Computed values

We ran HSE on Ba4LaNd3N4 (No. 107) (remark: doubtful: it includes the strain energy of another functional's geometry) and found that its alloy formation enthalpy from the P4/nmm parent compounds BaLaN and BaNdN is -154.8 meV per atom.